oxygen interstitial defect in amorphous In-Ga-Zn oxide of metal composition In:Ga:Zn = 10:1:1, site forming a peroxide O–O dimer in charge state 0, first O bound to In (2.09 Å) and In (2.24 Å), second to Zn (2.06 Å) and In (2.14 Å)
functional: HISS
remark: a learned potential made the glass; not checked against measurements, and a related check on crystals missed; a single hole may be bound too weakly; one site in one model; a lower form of another sort isn't counted
U_eff: -1.22 eV

a-InGaZnO4, O atom (bonded to 1 In and 2 Ga; 2.93 Å from the defect) at interstitial H (charge -1; as a hydroxyl; nearest metals Zn at 2.6 Å, Zn at 2.7 Å, In at 2.7 Å, Ga at 3.1 Å and Ga at 3.3 Å)
functional: HSE06 on r2SCAN geometries
remark: such values missed their lab check; a learned potential made the glass; metals trap two of the electrons, and in HSE06 such forms are almost never as stable as charge +1; includes a lasting rearrangement of the glass
oxygen-17 quadrupolar coupling C_Q: 3.57 MHz

amorphous SiO2 with 4.1 OH groups/nm², O atom (in a molecule with no bond to the surface; bonded to C and Si; accepting an H bond from O; one of 2 alike) of intact adsorbed Si(nPr)(OMe)3, surface coverage 0.69 nm⁻²
functional: PBEsol ΔSCF on r2SCAN+rVV10 geometries
remark: not checked against measurements; one small patch, and a learned potential made the glass; the surface is metastable, as it has a lower form
core-level O 1s binding-energy shift (relative to O bonded to C and Si in gaseous Si(nPr)(OMe)3): 0.32 eV

amorphous Si3N4 with 4.3 F and 4.3 NH per nm², reaction Hf(NMe2)4 → Hf(NMe2)3* + NMe2* (opening one of the surface's Si-N bonds; Hf(NMe2)4 = tetrakis(dimethylamido)hafnium), 1.16 nm² cell
functional: r2SCAN+rVV10
remark: this method missed its lab check on barriers; crowded by its periodic images; its edge-sharing tetrahedra may be unusually reactive; one patch of a glass that a learned potential made; the saddle may be that of another motion; the slab has a lower form
reaction barrier from the adsorbed state: 0.43 eV
apparent activation energy relative to the separated reactants: -0.96 eV

Mg-Ta co-doped wurtzite AlN with 16.7% Mg and 8.33% Ta on the cation sites, (0001) layer under equibiaxial strain of -2%, one Al36Mg8Ta4N48 special quasi-random cell, domain-wall-free polarity inversion through the h-BN-like layered structure
functional: r2SCAN+rVV10
remark: not checked against measurements
polarisation switching barrier: 476.2 meV per formula unit
energy offset of the reversed-polarization state from the starting state, without dopant migration: 6.5 meV per formula unit
ferroelectric polarization P_s along c, half of the total reversal 2P_s: 137.5 μC cm⁻²

nickel cluster (n = 5) on a bare AlN(10-10) substrate, unreacted adsorbed state
functional: rev-vdW-DF2
remark: the same calculation in r2SCAN+rVV10 missed its lab check
energy of the heaped or upright form less the flat-lying form: 0.24 eV

polar Pca2₁ ZrO2 with cation-site fractions of 6.25% Al and 6.25% Ta, 0 GPa, Zr28Al2Ta2O64 quasirandom supercell, single configuration
functional: HSE06
remark: not checked against measurements
orientationally averaged ε_∞: 4.63

bare Ru(0001) surface relative to amorphous SiO2 with 4.1 OH nm⁻², initial uptake of (1,3-cyclohexadiene)(p-cymene)ruthenium after the inhibitor (dimethylamino)trimethylsilane (100 Pa; a layer with a one-molecule gap in each cell wherever it stays), partial pressure of the precursor: 10 Pa
functional: transition-state theory on optB88-vdW//r2SCAN+rVV10 (no better than guessing on published processes)
remark: r2SCAN+rVV10 missed its lab check on sticking probabilities; first steps on ideal surfaces, not a film's selectivity; one patch of a glass that a learned potential made; the limits are for a further step that takes 1 s or no time; the slab has a lower form; this approach missed its lab check on selectivity; uptake on Ru(0001) may be too high; uptake on SiO2 is rough
log10 uptake-rate ratio, Ru(0001) over SiO2, at 150 °C (lower bound): 8.3
log10 uptake-rate ratio, Ru(0001) over SiO2, at 250 °C (lower bound): 4.7
log10(uptake rate on Ru(0001) / uptake rate on SiO2) at 150 °C, upper limit: 16.9
log10(uptake rate on Ru(0001) / uptake rate on SiO2) at 250 °C, upper limit: 17.5